Q: What does Boltzmann equation in r2SCAN+rVV10 give for NbSe2I2 (space group C2/m)?
A: The r2SCAN BTE coherent share of κ_lat at room temperature is 2.76 %, the ratio of κL in the most conductive direction to that in the least conductive at room temperature (Boltzmann transport, r²SCAN) is 6.03, the κ_lat along the lowest-conductivity axis (T = 300 K, BTE, r²SCAN) is 0.68 W m⁻¹ K⁻¹, the ⟨Γ/ω⟩ (phonon BTE, r2SCAN, 300 K) is 1.55 % and the mean κ_lat at room temperature obtained by solving the phonon Boltzmann equation with r2SCAN force constants is 2.62 W m⁻¹ K⁻¹.